Formula & Space group & System & Method & Remark & Result \\
\hline
monoclinic AsFCl₂ & Cm & - & r²SCAN+D3(BJ) & doubtful: it relaxed to a cell whose proportions differ from the given one's by over 8% & harmonic average of the effective mass of holes over crystal directions 1.560 m_e; Hill-averaged shear modulus G$_H$ 4.00 GPa; E$_{Hill}$ 10.40 GPa; VRH Poisson's ratio 0.300 \\
spinel zinc gallium oxide & - & uniaxial strain ε = +1.6% along [001] & LDA & doubtful & harmonic average of the effective mass of holes over crystal directions 1.614 m_e \\
chalcopyrite copper aluminum selenide & - & uniaxial strain ε = +1% along [001] & PBEsol & - & harmonic average of the effective mass of holes over crystal directions 0.322 m_e; E(ε) − E(0) 0.326 meV/atom; uniaxial stress (+ tensile, − compressive) 0.516 GPa \\
tetragonal Ga$_5$AsSb$_4$ & I-4, tetragonal & - & r2SCAN & - & harmonic average of the effective mass of holes over crystal directions 0.068 m_e; Hill-averaged shear modulus G$_H$ 36.73 GPa; E$_{Hill}$ 90.80 GPa; C$_{11}$ 99.86 GPa; C$_{12}$ 33.18 GPa \\
rhombohedral Li$_3$MoO$_3$H$_3$ & R3, rhombohedral & - & PBEsol & doubtful & harmonic average of the effective mass of holes over crystal directions 3.083 m_e \\
tetragonal carbon diselenide (CSe$_2$) & P4$_2$/mnm, tetragonal & - & GLLB-SC & doubtful & harmonic average of the effective mass of holes over crystal directions 1.175 m_e \\
orthorhombic PbSnSe$_2$ & Amm2, orthorhombic & - & optB86b-vdW & - & harmonic average of the effective mass of holes over crystal directions 0.161 m_e \\
trigonal PbBeZn$_2$Se$_4$ & P3m1, trigonal & - & LDA & - & harmonic average of the effective mass of holes over crystal directions 0.402 m_e \\
NaNbO3 & Pm-3m & at 2 GPa & HSE06 & doubtful & harmonic average of the effective mass of holes over crystal directions 1.480 m_e \\
tetragonal K$_2$BaSiSe$_4$ & I-42m, tetragonal & - & r2SCAN & - & harmonic average of the effective mass of holes over crystal directions 1.093 m_e \\
rhombohedral sodium cyanide (NaCN) & R3m, rhombohedral & - & PBEsol & doubtful & harmonic average of the effective mass of holes over crystal directions 5.608 m_e \\
rhombohedral FrK$_2$Ag$_3$Sb$_2$ & R-3m, rhombohedral & - & PBEsol & doubtful & harmonic average of the effective mass of holes over crystal directions 0.473 m_e \\
tetragonal BaSrSnS$_4$ & I4mm, tetragonal & - & PBEsol & - & harmonic average of the effective mass of holes over crystal directions 0.798 m_e \\
orthorhombic carbon bisulfide (CS$_2$) & Cmce, orthorhombic & at 0.5 gigapascals & LDA & doubtful: it relaxed to a cell whose proportions differ from the given one's by over 8% & harmonic average of the effective mass of holes over crystal directions 0.844 m_e \\
hexagonal MgHCl & P6$_3$/mmc, hexagonal & +0.75% (11-20) biaxial strain & PBEsol & - & harmonic average of the effective mass of holes over crystal directions 0.784 m_e; E(ε) − E(0) 0.181 meV/atom; ⟨σ$_∥$⟩ (tension positive) 0.377 GPa \\
C10H10I4N2Pt & C2/m & - & HSE06+D3(BJ) & doubtful & harmonic average of the effective mass of holes over crystal directions 1.281 m_e \\
triclinic C$_{28}$H$_{26}$Sn$_2$ & P-1, triclinic & - & PBEsol+D3(BJ) & doubtful & harmonic average of the effective mass of holes over crystal directions 4.344 m_e \\
F & R-3m & - & r²SCAN+D4 & doubtful & harmonic average of the effective mass of holes over crystal directions 5.428 m_e \\
orthorhombic H$_4$Hg$_2$N$_2$BrCl & Pmm2, orthorhombic & +1.2% (001) biaxial strain & r2SCAN & doubtful & harmonic average of the effective mass of holes over crystal directions 0.871 m_e \\
monoclinic C$_{16}$H$_6$Cl$_2$N$_4$ & P2$_1$/c, monoclinic & at 1 gigapascals & mBEEF & doubtful: the cell may not be fully relaxed & harmonic average of the effective mass of holes over crystal directions 2.744 m_e \\
YLa3O6 & R-3 & - & vdW-DF & doubtful & harmonic average of the effective mass of holes over crystal directions 2.012 m_e \\
Cs2Na2HfTe4 & C222 & - & AM05 & - & harmonic average of the effective mass of holes over crystal directions 0.994 m_e \\
monoclinic C$_4$H$_4$O$_2$ & P2$_1$, monoclinic & - & LDA & doubtful & harmonic average of the effective mass of holes over crystal directions 3.307 m_e \\
tetragonal Pb$_4$ZnS$_5$ & I4, tetragonal & same cell size and shape as Pb$_4$CdS$_5$ & LAK & - & harmonic average of the effective mass of holes over crystal directions 0.571 m_e \\
Rb3K2LiBi2 & R-3m & - & TASK & doubtful & harmonic average of the effective mass of holes over crystal directions 1.517 m_e \\
monoclinic CaMg$_5$Se$_6$ & C2/m, monoclinic & +1.6% (100) biaxial strain & GLLB-SC & - & harmonic average of the effective mass of holes over crystal directions 0.463 m_e \\
SnTiCl6 & Fm-3m & - & LDA & - & harmonic average of the effective mass of holes over crystal directions 0.327 m_e; Hill-averaged shear modulus G$_H$ 10.22 GPa; E$_{Hill}$ 28.12 GPa; C$_{11}$ 96.03 GPa; C$_{12}$ 8.29 GPa \\
rhombohedral KAuC$_2$N$_2$ & R-3m, rhombohedral & - & WC & - & harmonic average of the effective mass of holes over crystal directions 3.550 m_e \\
orthorhombic dimagnesium silicate (Mg$_2$SiO$_4$) & Cmc2$_1$, orthorhombic & - & PBEsol & doubtful & harmonic average of the effective mass of holes over crystal directions 1.272 m_e \\
monoclinic Cu$_2$MgSiSSe$_3$ & Cm, monoclinic & - & PBEsol+U & - & harmonic average of the effective mass of holes over crystal directions 0.398 m_e \\
InAsO4 & C2221 & - & PBEsol & doubtful: it relaxed to a cell whose proportions differ from the given one's by over 8% & harmonic average of the effective mass of holes over crystal directions 4.686 m_e; Hill-averaged shear modulus G$_H$ 9.02 GPa; E$_{Hill}$ 23.15 GPa; VRH Poisson's ratio 0.283; polycrystalline longitudinal sound velocity 2.506 km s⁻¹ \\
orthorhombic CH$_4$N$_2$Te & Pnma, orthorhombic & - & HSE06+D3 & doubtful & harmonic average of the effective mass of holes over crystal directions 2.136 m_e \\